formula, symmetry, case, theory, remark, result
tetragonal AsTa, I4_1md, "zirconium at the tantalum position (ZrTa), 1 in every 18 substituted", DFT-HSE06, -, computed energy separation between the highest filled and lowest empty states 0.000 eV
monoclinic ordered Ga0.375Al0.625As0.75Sb0.25, Cm, -, GAM, -, computed energy separation between the highest filled and lowest empty states 0.068 eV
tetragonal HfO2, -, "cobalt at the hafnium position (CoHf), Co doping level: 12.5%", HISS, -, computed energy separation between the highest filled and lowest empty states 3.285 eV; total spin moment per cell 5 μ_B; largest on-site spin moment 3.365 μ_B
monoclinic CCs2O3, P2_1/c, "nitrogen at the oxygen position (NO) (site 1 of 3), 1 in every 12 substituted", DFT-HSE06, -, computed energy separation between the highest filled and lowest empty states 3.556 eV; total spin moment per cell 1 μ_B; largest on-site spin moment 0.392 μ_B
trigonal Al2GaPSb2, P3m1, "neutral antisite phosphorus on the antimony sublattice (PSb) (next to 3 Al and 1 Ga), 54 atoms per supercell", DFT-PBEsol, -, computed energy separation between the highest filled and lowest empty states 0.000 eV
orthorhombic ordered In0.75Al0.25N, Pmm2, "lead at the indium position (PbIn) (site 2 of 2), 1 in every 12 substituted", DFT-HSE06, -, computed energy separation between the highest filled and lowest empty states 0.000 eV
tetragonal Ga7N2P5, I-4m2, "cadmium at the gallium position (CdGa) (site 4 of 4), Cd doping level: 14.3%", r2SCAN+rVV10, -, computed energy separation between the highest filled and lowest empty states 0.000 eV
ordered Hf0.75Ti0.25Te2, -, 2D sheet, GAM, -, computed energy separation between the highest filled and lowest empty states 0.000 eV
rhombohedral AlCOY, R-3m, "neutral aluminum monovacancy (VAl), 32 atoms per supercell", r2SCANh, -, computed energy separation between the highest filled and lowest empty states 0.000 eV
orthorhombic F3NaNi, Cmcm, "neutral fluorine monovacancy (VF) (site 1 of 2), 30 atoms per supercell", HSEsol, not the ground state, computed energy separation between the highest filled and lowest empty states 1.817 eV; total spin moment per cell 11 μ_B; largest on-site spin moment 1.780 μ_B
orthorhombic As2In4NP, Pmm2, "tin at the indium position (SnIn) (next to 1 N), 1 in every 16 substituted", DFT-r2SCAN, -, computed energy separation between the highest filled and lowest empty states 0.000 eV
orthorhombic AlN6Sc5, Pmmm, "neutral scandium monovacancy (VSc) (site 1 of 3), 48 atoms per supercell", DFT-HSE06, -, computed energy separation between the highest filled and lowest empty states 0.000 eV
monoclinic CuI2O6, P2_1/m, "neutral copper monovacancy (VCu), 36 atoms per supercell", HSE06+D3(BJ), -, computed energy separation between the highest filled and lowest empty states 1.521 eV; total spin moment per cell 1 μ_B; largest on-site spin moment 0.787 μ_B
monoclinic Cs2NiP2S6, P2_1/c, "barium at the cesium position (BaCs), 1 in every 8 substituted", DSH, -, computed energy separation between the highest filled and lowest empty states 2.487 eV; total spin moment per cell 7 μ_B; largest on-site spin moment 1.814 μ_B
K2SrZn2S4, C2/m, "neutral K vacancy, 27-atom cell", DD-RSH-CAM, -, computed energy separation between the highest filled and lowest empty states 0.000 eV
trigonal Ge4Si7Sn, P3m1, "neutral interstitial tin (Sn_i), 36 atoms per supercell", DFT (LDA), -, computed energy separation between the highest filled and lowest empty states 0.000 eV